| Crystal | Symmetry | System | Functional | Remark | Electronic thermal conductivity κ_e at 300 K estimated using the Wiedemann-Franz law [W m-1 K-1] | κ_L [W m-1 K-1] | Isotopically pure lattice thermal conductivity [W m-1 K-1] | κ_lat (grain size 100 nm) [W m-1 K-1] | Lattice thermal diffusivity [mm²/s] | ρc_v [MJ/(m³ K)] | C_v-weighted anharmonic phonon linewidth as % of frequency |
|---|---|---|---|---|---|---|---|---|---|---|---|
| D019 WIr3 | P6_3/mmc | temperature: 300 K | r2SCAN | metallic, and in good metals electrons carry most of the heat; the lattice part leaves out scattering by electrons, so may be too high | 41 | 25 | 26 | 17 | 9.1 | 2.74 | 0.24 |